Calculated properties

Hg2P2Se6 (C2/c), point defect Br_Se, 8f site at (0.21, 0.11, 0.16), most favorable growth conditions for the defect; r2SCAN+rVV10 with HSE06 band edges; ΔE_f(q = +1) with the Fermi energy at the VBM: 0.01 eV; ΔE_f(q = 0) with the Fermi energy at the VBM: 1.38 eV; ΔE_f(q = -1) with the Fermi energy at the VBM: 2.34 eV
LaSi2P6 (Cmc2_1), point defect C_P, 4a (0, 0.16, 0.72), allowed μ_i giving the lowest defect ΔH_f; r2SCAN with HSE06 band edges; ΔE_f(q = +1) with the Fermi energy at the VBM: 2.18 eV; ΔE_f(q = 0) with the Fermi energy at the VBM: 2.03 eV; ΔE_f(q = -1) with the Fermi energy at the VBM: 2.46 eV
AgGaP2Se6 (P-31c), point defect V_Ag, Δμ at the growth limit of lowest defect ΔH_f; r2SCAN+rVV10 with HSE06 band edges (remark: further charges may be stable); ΔE_f(q = 0) with the Fermi energy at the VBM: 0.29 eV; ΔE_f(q = -1) with the Fermi energy at the VBM: 0.79 eV
C10H12CdN4O4 (P-1), point defect V_O, Wyckoff position 2i (0.13, 0.29, 0.89), chemical potentials set by the decomposition products; r2SCAN+rVV10 with HSE06 band edges; ΔE_f(q = +2) with the Fermi energy at the VBM: -1.19 eV; ΔE_f(q = +1) with the Fermi energy at the VBM: 0.90 eV; ΔE_f(q = 0) with the Fermi energy at the VBM: 2.07 eV; ΔE_f(q = -1) with the Fermi energy at the VBM: 6.22 eV
ZnO (F-43m), Li on Zn's site, in the growth that favours it most; r2SCAN with HSE06 band edges (remark: further charges may be stable); ΔE_f(q = +1) with the Fermi energy at the VBM: 2.27 eV; ΔE_f(q = 0) with the Fermi energy at the VBM: 1.94 eV; ΔE_f(q = -1) with the Fermi energy at the VBM: 2.06 eV
ScInO3 (R-3), point defect In_Sc, Δμ at the growth limit of lowest defect ΔH_f; r2SCAN with HSE06 band edges; ΔE_f(q = 0) with the Fermi energy at the VBM: 0.07 eV
Mg3HgTe4 (P-43m), point defect Mg_Hg, Δμ at the growth limit of lowest defect ΔH_f; r2SCAN+rVV10 with HSE06 band edges; ΔE_f(q = +2) with the Fermi energy at the VBM: 0.90 eV; ΔE_f(q = 0) with the Fermi energy at the VBM: -0.05 eV
Ag2CdGeTeSe3 (Cm), point defect V_Ag, Δμ at the growth limit of lowest defect ΔH_f; r2SCAN+rVV10 with HSE06 band edges; ΔE_f(q = 0) with the Fermi energy at the VBM: 0.45 eV; ΔE_f(q = -1) with the Fermi energy at the VBM: 0.49 eV
Cu2CdSiTeSe3 (Cm), point defect In_Cd, Δμ at the growth limit of lowest defect ΔH_f; r2SCAN with HSE06 band edges; ΔE_f(q = +1) with the Fermi energy at the VBM: -0.14 eV; ΔE_f(q = 0) with the Fermi energy at the VBM: 1.02 eV; ΔE_f(q = -1) with the Fermi energy at the VBM: 2.36 eV
MgGeN2 (I-42d), C on N's site, in equilibrium with the phases into which the crystal would decompose; r2SCAN with HSE06 band edges; ΔE_f(q = +3) with the Fermi energy at the VBM: 1.47 eV; ΔE_f(q = +2) with the Fermi energy at the VBM: 2.33 eV; ΔE_f(q = +1) with the Fermi energy at the VBM: 2.26 eV; ΔE_f(q = 0) with the Fermi energy at the VBM: 2.92 eV; ΔE_f(q = -1) with the Fermi energy at the VBM: 4.98 eV
Ba2Sc2(B2O5)(BO3)2 (C2/c), B vacancy, site 8f at 0.05 0.33 0.91, in the growth that favours it most; r2SCAN with HSE06 band edges; ΔE_f(q = +2) with the Fermi energy at the VBM: 1.22 eV; ΔE_f(q = +1) with the Fermi energy at the VBM: 1.77 eV; ΔE_f(q = 0) with the Fermi energy at the VBM: 3.26 eV; ΔE_f(q = -1) with the Fermi energy at the VBM: 5.46 eV; ΔE_f(q = -2) with the Fermi energy at the VBM: 8.41 eV; ΔE_f(q = -3) with the Fermi energy at the VBM: 10.96 eV
AgIn3P2Te2 (P-4m2), point defect C_P, Δμ at the growth limit of lowest defect ΔH_f; r2SCAN+rVV10 with HSE06 band edges; ΔE_f(q = 0) with the Fermi energy at the VBM: 3.09 eV; ΔE_f(q = -1) with the Fermi energy at the VBM: 3.14 eV
MgTa2O6 (Pbcn), Ti on Ta's site, in the growth that favours it most; r2SCAN with HSE06 band edges; ΔE_f(q = +3) with the Fermi energy at the VBM: 0.03 eV; ΔE_f(q = +2) with the Fermi energy at the VBM: 0.18 eV; ΔE_f(q = 0) with the Fermi energy at the VBM: 1.86 eV; ΔE_f(q = -1) with the Fermi energy at the VBM: 3.04 eV; ΔE_f(q = -2) with the Fermi energy at the VBM: 8.38 eV
ScInS3 (Cmc2_1), point defect Zr_Sc, Δμ at the growth limit of lowest defect ΔH_f; r2SCAN+rVV10 with HSE06 band edges; ΔE_f(q = +1) with the Fermi energy at the VBM: -1.18 eV; ΔE_f(q = 0) with the Fermi energy at the VBM: 0.78 eV; ΔE_f(q = -1) with the Fermi energy at the VBM: 2.81 eV
cubic AlP, point defect N_P, Δμ at the growth limit of lowest defect ΔH_f; r2SCAN with HSE06 band edges; ΔE_f(q = 0) with the Fermi energy at the VBM: 1.71 eV; ΔE_f(q = -1) with the Fermi energy at the VBM: 4.67 eV
BaP10 (Cmc2_1), point defect O_P, 4a (0, 0.19, 0.58), allowed μ_i giving the lowest defect ΔH_f; r2SCAN with HSE06 band edges; ΔE_f(q = +1) with the Fermi energy at the VBM: 0.98 eV; ΔE_f(q = 0) with the Fermi energy at the VBM: 2.24 eV; ΔE_f(q = -1) with the Fermi energy at the VBM: 3.10 eV
Zn2Sn2As3N (C2), point defect V_N, assuming phase equilibrium with the bulk decomposition products; r2SCAN with HSE06 band edges (remark: further charges may be stable); ΔE_f(q = +1) with the Fermi energy at the VBM: 0.11 eV; ΔE_f(q = 0) with the Fermi energy at the VBM: 0.39 eV
moganite (SiO2), point defect Si_i, Δμ at the growth limit of lowest defect ΔH_f; r2SCAN with HSE06 band edges (remark: further charges may be stable); ΔE_f(q = -2) with the Fermi energy at the VBM: 17.49 eV
stannite Cu2ZnGeS4, point defect Sb_Ge, Δμ at the growth limit of lowest defect ΔH_f; r2SCAN with HSE06 band edges; ΔE_f(q = +1) with the Fermi energy at the VBM: 0.75 eV; ΔE_f(q = 0) with the Fermi energy at the VBM: 1.50 eV; ΔE_f(q = -1) with the Fermi energy at the VBM: 2.78 eV
Hg2P3Cl (C2/c), point defect Se_Cl, Δμ at the growth limit of lowest defect ΔH_f; r2SCAN with HSE06 band edges; ΔE_f(q = +2) with the Fermi energy at the VBM: 1.38 eV; ΔE_f(q = +1) with the Fermi energy at the VBM: 1.15 eV; ΔE_f(q = 0) with the Fermi energy at the VBM: 1.17 eV; ΔE_f(q = -1) with the Fermi energy at the VBM: 1.48 eV
LaHPo (P-6m2), point defect La_i, Δμ at the growth limit of lowest defect ΔH_f; r2SCAN with HSE06 band edges (remark: further charges may be stable); ΔE_f(q = +3) with the Fermi energy at the VBM: 0.22 eV
CuAu-I ordered InGaAs2 (P-4m2), As on In's site, in the growth that favours it most; r2SCAN+rVV10 with HSE06 band edges (remark: further charges may be stable); ΔE_f(q = +2) with the Fermi energy at the VBM: 0.55 eV; ΔE_f(q = +1) with the Fermi energy at the VBM: 0.78 eV; ΔE_f(q = 0) with the Fermi energy at the VBM: 1.37 eV
calcium-ferrite-type CaCo2O4, point defect Co_Ca, Δμ at the growth limit of lowest defect ΔH_f; r2SCAN with HSE06 band edges; ΔE_f(q = +1) with the Fermi energy at the VBM: 0.96 eV
MgCd2ZnSe4 (I-4), point defect Cd_Zn, Δμ at the growth limit of lowest defect ΔH_f; r2SCAN+rVV10 with HSE06 band edges; ΔE_f(q = +2) with the Fermi energy at the VBM: 0.94 eV; ΔE_f(q = 0) with the Fermi energy at the VBM: 0.04 eV
Li2MgBr4 (Cmmm), point defect Mg_Li, Δμ at the growth limit of lowest defect ΔH_f; r2SCAN with HSE06 band edges (remark: further charges may be stable); ΔE_f(q = +1) with the Fermi energy at the VBM: -3.53 eV; ΔE_f(q = -1) with the Fermi energy at the VBM: 7.59 eV; ΔE_f(q = -2) with the Fermi energy at the VBM: 13.71 eV; ΔE_f(q = -3) with the Fermi energy at the VBM: 19.57 eV
CdAlAsSe (R3m), Li on Cd's site, in the growth that favours it most; r2SCAN+rVV10 with HSE06 band edges (remark: further charges may be stable); ΔE_f(q = 0) with the Fermi energy at the VBM: 1.07 eV; ΔE_f(q = -1) with the Fermi energy at the VBM: 1.53 eV
Cu2HfSe3 (C2/m), Cu on Hf's site, in the growth that favours it most; r2SCAN with HSE06 band edges (remark: further charges may be stable); ΔE_f(q = -2) with the Fermi energy at the VBM: 2.29 eV; ΔE_f(q = -3) with the Fermi energy at the VBM: 3.65 eV
In3AsSe6 (P-1), Se on In's site, site 2i at 0.35 0.64 0.64, in the growth that favours it most; r2SCAN+rVV10 with HSE06 band edges; ΔE_f(q = +1) with the Fermi energy at the VBM: 0.40 eV; ΔE_f(q = 0) with the Fermi energy at the VBM: 1.25 eV; ΔE_f(q = -1) with the Fermi energy at the VBM: 1.73 eV
ZnIn2Te3Se (P1), Se on Te's site, site 1a at 0.39 0.36 0.73, in the growth that favours it most; r2SCAN+rVV10 with HSE06 band edges; ΔE_f(q = 0) with the Fermi energy at the VBM: 0.03 eV
CaIn2F8 (C2/m), point defect Nd_Ca, Δμ at the growth limit of lowest defect ΔH_f; r2SCAN with HSE06 band edges; ΔE_f(q = +1) with the Fermi energy at the VBM: -4.66 eV; ΔE_f(q = 0) with the Fermi energy at the VBM: 1.11 eV; ΔE_f(q = -1) with the Fermi energy at the VBM: 7.13 eV
W2MoSe6 (P-6m2), point defect Nb_Mo, Δμ at the growth limit of lowest defect ΔH_f; r2SCAN+rVV10 with HSE06 band edges; ΔE_f(q = 0) with the Fermi energy at the VBM: 0.35 eV; ΔE_f(q = -1) with the Fermi energy at the VBM: 0.46 eV
K2Ag4S3 (C2/m), Cd on Ag's site, site 4i at 0.09 0 0.01, in the growth that favours it most; r2SCAN with HSE06 band edges; ΔE_f(q = +1) with the Fermi energy at the VBM: 0.14 eV; ΔE_f(q = 0) with the Fermi energy at the VBM: 0.99 eV